Within PBE+D3(BJ), TiReSe4 (titanium rhenium selenide) in P-6m2 is found to have a density of states within about 0.2 eV of the Fermi level of 0.643 states/eV per atom, a spin polarisation near the Fermi level of 25.25 % and a largest spin moment on one atom of 0.410 μB.